Calculations on CdS (P42/mnm) (-1.2% uniaxial strain along [110]) with r2SCAN+D4 yield a total energy per atom referenced to zero strain of 0.465 meV per atom and a uniaxial tensile stress (negative in compression) of -0.468 GPa.
Calculations on Cu₇Si (Fm-3m) (uniaxially strained by -0.5% along [110]) with GFN1-xTB (tight binding) yield a total energy per atom referenced to zero strain of 0.058 meV per atom and a uniaxial tensile stress (negative in compression) of -0.311 GPa.
With DFT (r2SCAN), we obtain for α-PbO2-type GeO₂ (+1.8% shear deformation between [001] and [010]) a total energy per atom referenced to zero strain of 1.287 meV per atom and a stress in shear of 2.510 GPa.
Calculations on Li3Tl2Br5 (C2/m) (+1% biaxial strain in the (001) plane, other dimensions held) with optB88-vdW yield a total energy per atom referenced to zero strain of 0.876 meV per atom and an average in-plane stress (σxx + σyy)/2 (tensile > 0) of 0.491 GPa.
With DFT (PBEsol), we obtain for BSi₂As (I-42d) (+1% (100) biaxial strain) a total energy per atom referenced to zero strain of 2.106 meV per atom and an average in-plane stress (σxx + σyy)/2 (tensile > 0) of 2.069 GPa.
With DFT (r2SCAN), we obtain for GaAlNAs (P222₁) (+1% (010) biaxial strain) a total energy per atom referenced to zero strain of 1.551 meV per atom and an average in-plane stress (σxx + σyy)/2 (tensile > 0) of 1.590 GPa.
Calculations on Zr₃S₃Se₂Te (Cm) ((001) biaxial strain, ε∥ = +1.5%, ε⊥ = 0) with r2SCAN+D3(BJ)-ATM yield a total energy per atom referenced to zero strain of 4.816 meV per atom and an average in-plane stress (σxx + σyy)/2 (tensile > 0) of 1.981 GPa.
With DFT (PBEsol), we obtain for GaAl₅SbAs₅ (P3m1) (-4.5% (0001) biaxial strain) a total energy per atom referenced to zero strain of 49.01 meV per atom and an average in-plane stress (σxx + σyy)/2 (tensile > 0) of -7.529 GPa.
Calculations on H₄PbNCl₃ (R3) (+3.38% shear deformation between [1-100] and [0001]) with DFT (r2SCAN) yield a total energy per atom referenced to zero strain of 0.738 meV per atom and a stress in shear of 0.355 GPa.
With DFT (r2SCAN), we obtain for Ta₂O₅ (Pmmn) (-1% (001) biaxial strain) a total energy per atom referenced to zero strain of 4.373 meV per atom and an average in-plane stress (σxx + σyy)/2 (tensile > 0) of -5.085 GPa.
With DFT (r2SCAN), we obtain for CsCuS (Cmcm) (+1.2% uniaxial strain along [010]) a total energy per atom referenced to zero strain of 0.369 meV per atom and a uniaxial tensile stress (negative in compression) of 0.289 GPa.
Calculations on V2B3 (Cmcm) (+1% uniaxial strain along [100]) with PET-OMat-S (machine-learned potential) yield a total energy per atom referenced to zero strain of 1.170 meV per atom and a uniaxial tensile stress (negative in compression) of 4.395 GPa.